Calculations on wurtzite GaN with Sr on 25% of the cation sites and Hf on 25% of the cation sites (stress-free, one quasi-random Ga24Sr12Hf12N48 cell) with PBEsol (remark: not checked against measurements) yield an a of 3.487 Å and a lattice constant c of 5.403 Å. Calculations on layered hexagonal phase of GaN containing magnesium at 16.7% and hafnium at 16.7% of the cation sites, constrained to stay flat (fully relaxed, single Ga32Mg8Hf8N48 SQS) with r²SCAN+rVV10 (remark: not checked against measurements) yield an a of 3.428 Å and a lattice constant c of 4.572 Å.